Calculated properties

DD-PBE0 on HSE06 geometries predicts that a complex of a Ga-site vacancy and Se incorporated on the As sublattice in ZB gallium arsenide (charge 0, spin 1, about Cs symmetry, nucleus: Se with 3 Ga at 2.47 to 2.48 Å, part of the defect, 3.89 Å from the atom with the most spin) (remark: the ground state is unsure; rough, as it's sensitive to the k-mesh; the isotropic part lacks core polarization) has an A_iso(⁷⁷Se) of -1.96 MHz and a ⁷⁷Se anisotropic HFCC A_dip (A∥ = A_iso + 2A_dip) of 2.49 MHz.